Calculated properties

Compound & Space group & Theory & Remark & Alloy formation energy referenced to the Im-3m phases of niobium and tantalum [meV per atom] \\
\hline
TaNb & Pm-3m & PBE & doubtful: it includes the strain energy of another functional's geometry & -0.023 \\
ordered Ta$_{0.25}$Nb$_{0.75}$ & Fm-3m, No. 225 & PBE & doubtful: it includes the strain energy of another functional's geometry & 0.964 \\